Simulation summary

Mo(110) with 3.6 I per nm² on its terrace, etch step *MoI2 + *I → MoI3(g) (the Mo is an adatom, and takes I from the terrace), 1.12 nm² cell by r2SCAN+rVV10 (remark: not checked against measurements; a higher saddle may lie on the way; another form of the site takes a further ligand with no barrier) => activation barrier 0.21 eV, reverse barrier (from the adsorbed products) 0.31 eV
amorphous Si3N4 with 4.3 NH2 and 4.3 NH per nm², band of the antisymmetric N-H stretch of weakly hydrogen-bonded NH2 bonded to Si (mixed with the symmetric N-H stretch of hydrogen-bonded NH2 bonded to Si; one mode per cell), 1.2 nm² cell by DFT-PBEsol (remark: not checked against measurements; one small patch, and a learned potential made the glass) => infrared intensity (per cell, field normal to the surface) 0.1 km/mol
interstitial H near the interface of Al2O3 on 4H-SiC(0001), 4.8 Å into the 4H-SiC from interface 2, the C face, (000-1), of 4H-SiC against Al2O3, bonded to 1 C + 1 Si at charge +1, bonded to 3 Si at charge -1 by DFT-HSE06 (remark: one site in one model; a metastable level; this method missed its lab check) => vertical level above valence band of 4H-SiC (charge 0 to -1) 1.94 eV, relaxation energy after the vertical transition (charge 0 to -1) 0.75 eV, vertical level above valence band of 4H-SiC (charge -1 to 0) 0.55 eV, relaxation energy after the vertical transition (charge -1 to 0) 0.64 eV, mass-weighted displacement ΔQ between the charge states (0/-1) 1.2 amu^½ Å
the reaction BN* → B* + N* on Ru(0001) by RPBE//rev-vdW-DF2 (remark: not checked against measurements) => reaction energy (each species adsorbed separately) -0.30 eV
Ga2O3 in the amorphous phase, Ga atom (bonded to 4 O; 3.57 Å from the defect) at an O vacancy (charge 0; the missing O was bonded to 3 Ga; nearest metals Ga at 1.1 Å, Ga at 1.7 Å, Ga at 2.6 Å, Ga at 3.1 Å and Ga at 3.5 Å) by DFT-r2SCAN (remark: not checked against measurements; a learned potential made the glass; with the core hole its sign may differ) => initial-state Ga 1s binding-energy shift (relative to its element's mean in the defect-free film) 0.43 eV, initial-state Ga 1s binding-energy shift (relative to the same atom without the defect) 0.12 eV
the reaction SiI3OCH(CH3)2* → SiI2OCH(CH3)2* + I* on Si-terminated C54-TiSi2(111) by r2SCAN+rVV10//rev-vdW-DF2 (remark: not checked against measurements) => reaction energy (each species adsorbed separately) -1.21 eV
m-Hf0.5Zr0.5O2 (P21/c), in-plane cell vectors of the polar phase's (111) plane scaled by +3% biaxial strain, own orientation of lowest energy, one special quasi-random Hf16Zr16O64 cell by DFT-r2SCAN (remark: not checked against measurements) => mean static permittivity (at fixed strain) 20.4, static permittivity normal to the film (at fixed strain, with its long axis at about 55° to the film's normal, its twofold axis at about 55° to the film's normal and the normal within its obtuse angle) 20.5, mean optical permittivity 4.83, lowest principal static permittivity (at fixed strain) 16.5, middle principal static permittivity (at fixed strain) 21.4, highest principal static permittivity (at fixed strain) 23.3
gas-phase reaction [In(OMe)]2 → 2 In(OMe) by a collision-limit estimate on CCSD(T)//PBE0-D3(BJ) (remark: not checked against measurements) => log10 of an upper bound on the high-pressure rate constant in s⁻¹ (200 °C) 0.5, log10 of an upper bound on the high-pressure rate constant in s⁻¹ (300 °C) 3.5, log10 of an upper bound on the high-pressure rate constant in s⁻¹ (400 °C) 5.6
t-phase (P42/nmc) Hf0.5Zr0.5O2 with Y and Ti dopants on 12.5% and 6.25% of the cation sites and compensating vacancies on 3.12% of the O sublattice, unstressed, disorder represented by a single Hf13Zr13Y4Ti2O62 quasirandom cell by DFT-HSE06 (remark: the same calculation in r2SCAN+rVV10 missed its lab check; the tetragonal cell is distorted, and is tetragonal only on average) => mean static permittivity (at fixed strain) 30.9, lowest principal static permittivity (at fixed strain) 21.3, middle principal static permittivity (at fixed strain) 33.8, highest principal static permittivity (at fixed strain) 37.6
gaseous CFBr2I⁻, doublet, anion of: dibromofluoroiodomethane by ωB97X-D3(BJ) => Hirshfeld charge on the C atom -0.06 e, Hirshfeld charge on the F atom -0.10 e, Hirshfeld charge on each Br atom -0.16 e, Hirshfeld charge on the I atom -0.52 e, Hirshfeld spin population on the C atom 0.36, Hirshfeld spin population on the F atom 0.03
ZrO2 glass, reaction Zr-O + HCl → Zr-Cl + H-O of one molecule with one Zr-O bond, one representative bond, d(Zr–O) = 2.02 Å, forming ∠Zr–O–Zr = 107° and 145°, attacked Zr bound to 7 O, leaving O to 3 Zr by rev-vdW-DF2 on r2SCAN+rVV10 geometries (remark: the same calculation in r2SCAN+rVV10 missed its lab check on reaction energies; a learned potential made the glass; other bonds change too; the search is unsure in glasses with a metal; the molecule falls apart with no barrier; the attacked bond doesn't fully break) => reaction energy (from the free gas and the empty glass, negative if favourable) 1.13 eV
low-density a-InGaZnO4 model with ρ = 4.75 g·cm⁻³, H atom (neighbours Ga at 1.60 Å (which has 3 O), Zn at 2.03 Å (4 O); nearest O at 2.49 and 2.70 Å) at an O vacancy holding one H (charge +1; as H on metal; the missing O was bonded to 2 In, 1 Ga and 1 Zn; nearest metals Zn at 2.1 Å, Ga at 2.2 Å, In at 2.6 Å, In at 2.7 Å and Ga at 3.3 Å) by LAK on r2SCAN geometries (remark: such values missed their lab check, which had only other elements; a learned potential made the glass) => quadrupole coupling C_Q of ²H 0.077 MHz, field-gradient asymmetry η 0.12
the reaction SiH3CH3* → SiH2CH3* + H* on Si-terminated tetragonal WSi2(112) by harmonic transition-state theory on rev-vdW-DF2 (remark: this method missed its lab check on barriers) => log10 of the forward rate constant in s⁻¹ (200 °C) 8.8, log10 of the forward rate constant in s⁻¹ (300 °C) 9.3, log10 of the forward rate constant in s⁻¹ (400 °C) 9.6, log10 of the backward rate constant in s⁻¹ (300 °C, per site at unit coverages) 0.1, log10 of the reaction probability per collision from the gas (300 °C) -2.9
transition structure for gas-phase silyl-group transfer between SiCl(CH3)3 and SiH4 to form CH3SiCl(CH3)SiH3 and CH4, along the singlet reaction coordinate by ωB97X-D3(BJ) => H-C distance (forming bond) 1.54 Å, H-C Mayer bond order (forming bond) 0.27
neutral Zn atom interacting with a neutral As atom in vacuum, lowest-energy electronic solution found, vs. two non-interacting atoms by scalar-relativistic LDA (remark: not checked against measurements) => interaction energy (0.25 Å apart) 10073.9 eV, interaction energy (0.3 Å apart) 6646.6 eV, interaction energy (0.35 Å apart) 4389.7 eV, interaction energy (0.4 Å apart) 2996.6 eV, interaction energy (0.45 Å apart) 2132.2 eV, interaction energy (0.5 Å apart) 1557.7 eV
gas-phase reaction Ti(MeCp)(NMe2)3 → Ti(MeCp)H(NMe2)2 + MeN=CH2 by transition-state theory on ωB97M-V//PBE0-D3(BJ) (remark: not checked against measurements) => log10 of the high-pressure rate constant in s⁻¹ (200 °C) -11.2, log10 of the high-pressure rate constant in s⁻¹ (300 °C) -7.1, log10 of the high-pressure rate constant in s⁻¹ (400 °C) -4.1